Simulation summary

PBE run on Ba2InO6V (P4/mmm) finished: N(E) within ~0.2 eV of EF = 0.103 states/eV per atom
PBE run on ordered Hf0.5Zr0.5C (R-3m), -2% biaxial strain in the (0001) plane finished: N(E) within ~0.2 eV of EF = 0.145 states/eV per atom, elastic strain energy = 17.32 meV atom⁻¹, average in-plane stress (σxx + σyy)/2 (tensile > 0) = -11.26 GPa
LDA run on CoNiB2 (P21/m), -2.4% uniaxial strain along [001] (remark: doubtful: the average over energy may be far from the value at the Fermi level itself, and can even change the other way) finished: N(E) within ~0.2 eV of EF = 0.461 states/eV per atom
PBEsol run on As2FeKNi (I-4m2) finished: N(E) within ~0.2 eV of EF = 0.510 states/eV per atom
rSCAN run on MoO6Re (P4mm) finished: N(E) within ~0.2 eV of EF = 0.167 states/eV per atom
PBE run on Ti6GaBSb (P-6) finished: N(E) within ~0.2 eV of EF = 0.675 states/eV per atom
r2SCAN run on MnMo3P4 (P-6m2) finished: N(E) within ~0.2 eV of EF = 0.431 states/eV per atom, spin polarisation of the electronic states near the Fermi level = -20.21 %, largest atomic spin magnetic moment = 1.769 μ_B
PBEsol run on MnRu (Pm-3m) (remark: doubtful) finished: N(E) within ~0.2 eV of EF = 0.642 states/eV per atom, average electron speed at the Fermi level = 4.938 10⁵ m/s
PBEsol run on Br2FeNiP2 (Pm), at 9 GPa finished: N(E) within ~0.2 eV of EF = 0.538 states/eV per atom
LDA run on L21 InNi2Ti finished: N(E) within ~0.2 eV of EF = 0.841 states/eV per atom, average electron speed at the Fermi level = 2.873 10⁵ m/s
PBE+D3(BJ) run on ordered ZrSe1.5Te0.5, two-dimensional crystal finished: N(E) within ~0.2 eV of EF = 0.191 states/eV per atom
SCAN run on AsGaInSb (C2/m) finished: N(E) within ~0.2 eV of EF = 0.362 states/eV per atom